compound & symmetry & functional & remark & magnetic moment [μ_B/atom] \\
\hline
Li5Sc6Cu6BeGa4Al & P1 & DFT (r2SCAN) & - & 0.00 \\
Tc$_{2}$ZnSi$_{3}$ & P4mm & DFT (r2SCAN) & - & 0.00 \\
TiCrPt$_{6}$ & P6$_{3}$/mmc & DFT (r2SCAN) & - & 0.43 \\
SrLa$_{2}$O$_{4}$ & I4/mmm & DFT (r2SCAN) & - & 0.00 \\
TiSn$_{2}$As$_{4}$ & I$\bar{4}$ & r2SCAN+rVV10 & - & 0.00 \\
Mo$_{3}$CrC$_{3}$ & Pmmn & DFT (r2SCAN) & - & 0.00 \\
CrVO$_{3}$ & R32 & r2SCAN+U & - & 0.00 \\
Sc4Mg3Ag3 & Cmmm & DFT (r2SCAN) & - & 0.00 \\
Y$_{8}$Ge & P$\bar{6}$2m & DFT (r2SCAN) & - & 0.00 \\
OsSe$_{6}$ & C2/c & r2SCAN+rVV10 & - & 0.00 \\
MgB50C2 & P-42m & DFT (r2SCAN) & - & 0.00 \\
Pt$_{2}$WO$_{5}$ & R$\bar{3}$m & DFT (r2SCAN) & the magnetic order is undecided & 0.09 \\
zincblende CoO & - & DFT (r2SCAN) & - & 0.00 \\
NiGeF$_{7}$ & I4/m & r2SCAN+U+rVV10 & the magnetic order is undecided & 0.11 \\
Ti3VN4 & P63/mmc & DFT (r2SCAN) & - & 0.00 \\
CaMg(PO$_{4}$)F & C2/c & DFT (r2SCAN) & - & 0.00 \\